DFT results

Crystal	Space group	Case	Method	Cubic forces at classical thermal displacements percent of harmonic	Four phonon percent of heat carrying phonons scattering	Tunnelling percent of conductivity
HfZrO$_4$	Cmmm	temperature: 300 K	r2SCAN	14	6	1
KPt$_2$Se$_3$	R$\bar{3}$m	temperature: 600 K	r2SCAN+rVV10	25	18	8
Cd2SeS	I-42d	at 300 K	r2SCAN+rVV10	24	39	2
Cs2Cr2USe6	C2/m	at T = 600 K	r2SCAN+rVV10	27	14	19
BaCaS$_2$	R$\bar{3}$m	temperature: 600 K	r2SCAN+rVV10	26	12	6
BiMgO(PO$_4$)	P2$_1$/c	temperature: 600 K	r2SCAN	18	14	36
VPd2	Immm	at 300 K	r2SCAN	16	8	1
Cu$_2$InCrO$_4$	P$\bar{3}$m1	temperature: 600 K	r2SCAN+U	25	19	2
CaYCuTeS$_2$	Cmcm	temperature: 600 K	r2SCAN	29	14	14
Cd$_3$O$_2$S	Cc	temperature: 300 K	r2SCAN	25	16	4
parawollastonite (CaSiO$_3$)	P2$_1$/c	temperature: 300 K	r2SCAN	14	7	17
BaAu$_2$SnSeS$_3$	P1	temperature: 300 K	r2SCAN+rVV10	22	14	8
A15 Nb$_3$Rh	-	temperature: 300 K	r2SCAN	10	7	1
tetragonal BaWO$_4$	-	temperature: 300 K	r2SCAN	15	10	9
Na$_2$Ba$_2$B$_{10}$O$_{17}$(OH)$_2$	C2	temperature: 600 K	r2SCAN	17	28	53
LaAl$_3$(BO$_3$)$_4$	R32	temperature: 600 K	r2SCAN	16	15	20